Simulation summary

HSE06 hybrid DFT gives a substitutional bromine impurity at the selenium site (next to 4 Mg) in Mg$_3$Zn$_4$S$_5$Se$_2$ (R3m) (substituted fraction x = 1/6) (remark: doubtful: the k-mesh, or the interpolation on it, may be too coarse) a computed width of the largest electronic gap close to E$_F$ of 2.251 eV.